DFT results

WC predicts that LaYCu2In6 (Amm2) (remark: doubtful: it includes the strain energy of another functional's geometry) has an excess enthalpy over a mechanical mixture of I4mm LaCuIn3 and I4mm YCuIn3 of 3.964 meV per atom.